Computed values

We ran SCAN on a sheet of PbBi2S4 (space group R-3m) (2 layers) and found that its CBM depth below vacuum is 5.2 eV.
We ran HSE12s on the (100) facet of orthorhombic In3Al2N2P3 (space group Imm2) (t_film = 7.5 Å) and found that its CBM depth below vacuum is 4.1 eV.
When the (100) facet of tetragonal RbLiWO4 (space group I-4) (t_film = 5.8 Å) is calculated with r²SCAN+D3(BJ), the CBM depth below vacuum is 1.4 eV.
When the (11-20) surface of SrHSBr (space group P63mc) (7.0 Å film) is calculated with rev-vdW-DF2, the CBM depth below vacuum is 2.4 eV.
When the (100) facet of orthorhombic MgZn2S3 (space group Cmc21) (t_film = 17.4 Å) is calculated with HISS, the CBM depth below vacuum is 3.1 eV.
When a 2D slab of orthorhombic P2S3 (space group Pmn21) (2-layer stack) is calculated with DFT-LDA, the CBM depth below vacuum is 3.8 eV.
We ran SCAN+rVV10 on the (010) surface of RbTlAu2I4 (space group I222) (4.3 Å film) and found that its CBM depth below vacuum is 2.8 eV.
We ran mTASK on a sheet of InSbSe3 (remark: doubtful) and found that its CBM depth below vacuum is 3.8 eV.
We ran DFT (PBEsol) on the (010) facet of monoclinic SrCa5S6 (space group C2/m) (t_film = 12.1 Å) and found that its CBM depth below vacuum is 2.6 eV.
We ran r2SCAN meta-GGA on the (11-20) facet of rhombohedral ordered Sn0.4Ge0.6Se0.4Te0.6 (space group R3m) (t_film = 4.2 Å) and found that its CBM depth below vacuum is 3.9 eV.
When the (100) facet of orthorhombic CaHOF (space group Pmn21) (t_film = 5.3 Å) is calculated with r2SCAN meta-GGA, the CBM depth below vacuum is 1.0 eV.
We ran vdW-DF2 on the (010) surface of Sr2Bi2O2Te3 (space group C2/m) (8.5 Å film) and found that its CBM depth below vacuum is 3.7 eV.
We ran vdW-DF-cx on the (11-20) facet of hexagonal MgCN2 (space group P63/mmc) (t_film = 8.1 Å) and found that its CBM depth below vacuum is 2.3 eV.
When a 2D slab of trigonal PoBiBr (space group P3m1) (2-layer stack) is calculated with MS0 (remark: doubtful), the CBM depth below vacuum is 3.8 eV.
We ran r²SCAN+D3(BJ)-ATM on the (010) facet of orthorhombic Y3Sc2InN6 (space group Cmmm) (t_film = 21.3 Å) and found that its CBM depth below vacuum is 2.8 eV.
We ran HISS on the (11-20) facet of rhombohedral ordered Mg0.5Cd0.5S (space group R3m) (t_film = 8.1 Å) and found that its CBM depth below vacuum is 3.4 eV.
When a 2D slab of monoclinic ordered Hf0.6Zr0.4S0.2Se1.8 (space group Cm) (1 monolayer) is calculated with optB88-vdW, the CBM depth below vacuum is 5.3 eV.
When the (11-20) surface of LiAuH2 (space group R-3m) (14.1 Å film) is calculated with HSE12 (remark: doubtful: the k-points may have missed a band edge, or a crossing of bands), the CBM depth below vacuum is 3.6 eV.
We ran HSE12s on the (11-20) facet of trigonal ordered Cd0.5Hg0.5S (space group P3m1) (t_film = 8.3 Å) and found that its CBM depth below vacuum is 4.2 eV.
We ran r2SCAN meta-GGA on the (11-20) surface of Al4N2PAs (space group P3m1) (8.8 Å film) and found that its CBM depth below vacuum is 3.6 eV.
We ran HISS on the (010) facet of monoclinic AgMnBr3 (space group C2/m) (t_film = 12.2 Å) and found that its CBM depth below vacuum is 3.6 eV.
We ran r2SCAN meta-GGA on the (100) facet of tetragonal CuIn2AsSe2 (space group I-4m2) (t_film = 4.2 Å) and found that its CBM depth below vacuum is 4.1 eV.
We ran MGGAC on the (001) surface of CdTe (space group Pnma) (15.3 Å film) and found that its CBM depth below vacuum is 3.8 eV. In experiments on CdTe (F-43m), the electron affinity is 4.28 eV (p-type).
When the (11-20) facet of rhombohedral BaMoF6 (space group R-3m) (t_film = 7.5 Å) is calculated with HISS, the CBM depth below vacuum is 4.2 eV.
When neutral antisite S on the Ti sublattice in a sheet of TiS3 (32-atom supercell) is calculated with rev-vdW-DF2 (remark: doubtful), the CBM depth below vacuum is 5.1 eV.
When the (100) facet of tetragonal FrLiPo (space group P4/nmm) (t_film = 10.3 Å) is calculated with HSE12s+SOC, the CBM depth below vacuum is 2.2 eV.
When the (110) surface of K3NbSe2Te2 (space group Fmm2) (8.1 Å film) is calculated with HSE06 hybrid DFT, the CBM depth below vacuum is 3.4 eV.
When the (11-20) facet of hexagonal RbZnP (space group P-6m2) (t_film = 10.1 Å) is calculated with r²SCAN+D3(BJ), the CBM depth below vacuum is 2.1 eV.
When the (11-20) surface of CsAgTeCl6 (space group P312) (3.5 Å film) is calculated with DFT-LDA, the CBM depth below vacuum is 5.8 eV.
When the (100) surface of AlBP2 (space group Pmn21) (12.1 Å film) is calculated with r2SCAN meta-GGA, the CBM depth below vacuum is 3.8 eV.
When the (11-20) surface of La2PAs (space group R-3m) (4.3 Å film) is calculated with r2SCAN meta-GGA, the CBM depth below vacuum is 2.4 eV.
We ran HISS+SOC on the (11-20) surface of Cd2HgO3 (space group R-3m) (5.1 Å film) and found that its CBM depth below vacuum is 3.7 eV.